{"formula": "spinel CdCr2Se4", "sg": "Fd-3m", "xc": "LDA (VWN)", "max. atomic spin moment m_s [Bohr magnetons]": 2.820}